DFT results

ωB97X-D3(BJ) run on gaseous GeEt3Cl⁻, doublet, anion of: chlorotriethylgermane (remark: the ion is at best metastable) finished: largest ∠C–Ge–Cl = 160 degrees